DFT results

1. a single Mn adatom on bare InAs(110): r2SCAN+rVV10 (remark: this method missed its lab check on metal adatoms; a lower site may have been missed; the adatom is metastable, as it's lower once it enters or rearranges the surface) atomic adsorption energy with respect to the isolated atom (negative means binding) -2.363 eV